DFT results

Crystal	Space group	Case	Functional	Remark	Result
aqueous [B(OH)3-OSiH3]⁻	-	before any attack on the bond shown by the dash	B3LYP-D4/C-PCM	continuum solvation is poor at so high a charge	B(central)–O(leaving) bond length 1.493 Å
interfacial Zn in the Ru(0001)/β-Si3N4(0001) coincidence-lattice supercell	-	one solute atom per 1.58 nm², matched at 25:3 surface cells, rotated by 30°, Si3N4 strained by 2.6% and 2.6%	r2SCAN	this method missed its lab check; an idealized interface, with no sites tried inside the Si3N4; includes a transfer of charge that parted faces wouldn't have	ΔW_sep per solute atom (Rice-Wang), solute on the Si3N4 fracture surface, negative for embrittlement 0.42 eV; change in interfacial work of separation ΔW_sep per area, solute on the Si3N4 side after fracture 0.04 J m-2
5L WS2 (AbA BcB AbA CaC AbA)	-	sites lettered from the bottom, anions in capitals	optB86b-vdW	not checked against measurements	lattice parameter fixed to that of the isolated monolayer 3.168 Å; interlayer binding energy per unit area per interface 25.10 meV Å⁻²; electrostatic potential step Δφ across the slab (vacuum above minus below) 0.4 mV; out-of-plane 2D polarization (positive upward) 0.004 pC/m
H–F pair (neutral atoms, isolated)	-	lowest electronic state found, head-on collision, by centre-of-mass energy	scalar-relativistic LDA	not checked against measurements	distance of closest approach at 1000 eV 0.0823 Å
amorphous In-Ga-Zn-O (In:Ga:Zn = 1:1:4)	-	Zn atom (bonded to 4 O at 1.86 to 2.08 Å), defect-free, quenched sample 1	LAK on r²SCAN geometries	such values missed their lab check; a learned potential made the glass	C_Q (e²qQ/h) of ⁶⁷Zn -24.9 MHz
gas-phase electron-impact dissociative ionization e + SbHBr2 → SbBr2⁺ + H + 2e	-	-	B2GP-PLYP-D3(BJ)//ωB97X-D3(BJ)	not checked against measurements	thermochemical threshold at 0 K 10.52 eV
near-interface N dangling bond back-bonded to three Ga for SiO2 on polar GaN faces	-	1.0 Å into the GaN from interface 2, the N face, (000-1), of GaN against SiO2, total charge 0, reaction: N• + H2 → N-H + H	r2SCAN	one path at one site in one model; the reactants have a lower arrangement; not checked against measurements	forward reaction barrier 0.38 eV
the reaction CH2CH2I* + O* → CH2ICH* + OH* on Mo(110)	-	-	RPBE//rev-vdW-DF2	only an estimate, as no saddle converged; a reactant or product has no intact minimum	activation energy relative to the separately adsorbed reactants 0.66 eV
*HCN → *CH + *N over W(110)	-	-	harmonic transition-state theory on r²SCAN+rVV10//rev-vdW-DF2	the same calculation in rev-vdW-DF2 missed its lab check on barriers	log10 k_f(200 °C) in s⁻¹ 2.6; log10 k_f(300 °C) in s⁻¹ 4.5; log10 k_f(400 °C) in s⁻¹ 5.8; base-10 logarithm of the per-site reverse rate constant in s⁻¹ at 300 °C and unit coverages -4.4; log10 of the reactive sticking probability at 300 °C 0.0
amorphous ternary oxide containing indium and gallium in a mole ratio of 1 to 2	-	O atom (bonded to 1 In and 2 Ga; 2.89 Å from the defect) at an O vacancy holding one H (charge -1; as H on metal; the missing O was bonded to 2 In and 2 Ga; nearest metals Ga at 1.9 Å, Ga at 2.4 Å, In at 2.5 Å, In at 2.6 Å and In at 2.7 Å)	r2SCAN	not checked against measurements; a learned potential made the glass; metals trap two of the electrons, and in HSE06 such forms are almost never as stable as charge +1; without the cell's charged background, about 0.2 eV higher per unit of positive charge; with the core hole its sign may differ	O 1s XPS binding energy shift (initial-state approximation) referenced to the mean of all O sites in the defect-free film 0.51 eV; initial-state O 1s core-level binding energy shift relative to the same atom in the defect-free structure 0.00 eV
C14 SrMg2	P63/mmc	r2SCAN structure	r²SCAN + spin-orbit coupling	-	mean Fermi velocity v_F 5.32 ×10⁵ m/s
H-adsorbed diamond(100) (θ = 2.0 H/nm², clean starting surface: 2×1, symmetric dimers)	-	removal of one surface atom as CH2(g), 1.01 nm² cell	rev-vdW-DF2//r²SCAN+rVV10	not checked against measurements; an upper bound; its electronic state is in doubt; r2SCAN+rVV10's magnetism here may be an artefact	energy of removal at the most favourable site found, using surface ligands where any are needed 10.71 eV
the reaction Co(Me-amd)* + O* → Co(CH3NC(CH3)NCH2)* + OH* on Co(0001)	-	Me-amd: N,N'-dimethylacetamidinate	r²SCAN+rVV10//rev-vdW-DF2	this method puts whole depositions too far uphill	reaction energy with each species adsorbed separately -0.27 eV
amorphous Si3N4 with 4.3 NH2 and 4.3 NH per nm²	-	reaction [C2H3O2]* + Hf(NO3)4 → NO3* + [C2H3O2]Hf(NO3)3 at a full inhibitor layer of acetic acid (bound by AcOH + NH2* → C2H3O2* + NH3; 4.3 per nm²), 1.16 nm² cell	optB88-vdW//r²SCAN+rVV10	not checked against measurements; its edge-sharing tetrahedra may be unusually reactive; one patch of a glass that a learned potential made; the slab has a lower form	net reaction energy with reactants and products at infinite separation 0.95 eV
Nb3Te	Pm-3n	r2SCAN structure	r²SCAN + spin-orbit coupling	-	mean Fermi velocity v_F 5.44 ×10⁵ m/s
amorphous phosphosilicate with a 1:8 phosphorus-to-silicon atom ratio (represented by Si32P4O74)	-	reaction Si-O + HCl → Si-Cl + H-O of one molecule with one Si-O bond, at one 1.63 Å bond picked for a low transition state, with the attacked Si bonded to 4 O, and the leaving O to 2 Si at an angle of 137° to the bond	PBE0-D3(BJ) on r²SCAN+rVV10 geometries	the same calculation in r2SCAN+rVV10 missed its lab check on reaction energies; the glass is a bond-switching model	reaction energy relative to the gas-phase molecule and the pristine glass (negative = exothermic) 0.43 eV